DFT results

We ran harmonic transition-state theory on RPBE//rev-vdW-DF2 on the loss of one Br atom from adsorbed MoO2Br2 to the Mo(110) surface, leaving MoO2Br* and Br*, at a C2H5 precoverage of 3.6 per nm² (periodic surface cell of 1.12 square nanometres) (remark: the barrier may be too high, as the path starts above the reactants' lowest state; the saddle has no imaginary mode on a rigid slab; the layer rearranges into a higher form than its reference, and a lower one may exist; may be too fast, as any rise to the separated fragments isn't counted) and found that its log10 of the reactive sticking coefficient at 300 °C, neglecting site blocking by the layer is 0.0.

We ran harmonic transition-state theory on r2SCAN+rVV10//rev-vdW-DF2 on the reaction Ru(dmbd)(CO)3* → Ru(dmbd)(CO)2* + CO* on Ru(0001) precovered with 7.5 H per nm² (1.59 nm² cell, dmbd: 2,3-dimethylbutadiene) (remark: the same calculation in rev-vdW-DF2 missed its lab check on clean surfaces' barriers; may be too fast, as any rise to the separated fragments isn't counted) and found that its log10 of the reactive sticking coefficient at 300 °C, neglecting site blocking by the layer is 0.0.